Simulation summary

Crystal & Symmetry & Case & Functional & Remark & Result \\
\hline
IGZO & P2/m & complex formed by substitutional Al on the Zn site and a F interstitial (Al_Zn–F_i), Ga and Zn ordered in rows, charge 0, atom: O with 1 Al at 1.79 Å, 1 Ga at 1.79 Å, 1 Zn at 2.10 Å and 1 F at 2.30 Å, 1.8 Å from the defect & PBEsol ΔSCF on r²SCAN geometries & such values missed their lab check & core-level O 1s binding-energy shift (relative to the same site in the perfect crystal) -1.06 eV; core-level O 1s binding-energy shift (relative to the mean over O's sites in the perfect crystal) -0.80 eV \\
alpha-quartz SiO2 & P3221 & Sn on Si's site next to interstitial O, charge -2, atom: O with 2 Si at 1.81 to 1.90 Å, 1 Sn at 2.04 Å and 1 O at 2.25 Å, part of the defect & PBEsol ΔSCF on r²SCAN geometries & such values missed their lab check & core-level O 1s binding-energy shift (relative to the perfect crystal) -3.68 eV \\